dried amorphous SiO2 surface exposing strained silicon atoms and bearing 1.4 free OH groups per square nanometer, band of the rock of CH3 bonded to Si (the highest in wavenumber of 3 such; 3 modes per cell) at the reacting site after the step O-H* + SiMe3(NMe2) → O-SiMe3* + HNMe2, 1.5 nm² cell by r²SCAN+rVV10 (remark: one small patch, and a learned potential made the glass; the product may have lower forms) → assigned motion's contribution to the vibrational band 77 %
clean Si(001)-2×1, band of the wag of PH2 bonded to Si (one mode per cell) at the reacting site after the step PH3(g) → PH2* + H* (at the two atoms of one dimer (bare Si and bare C)), 2.4 nm² cell by r²SCAN+rVV10 (remark: the product may have lower forms) → assigned motion's contribution to the vibrational band 71 %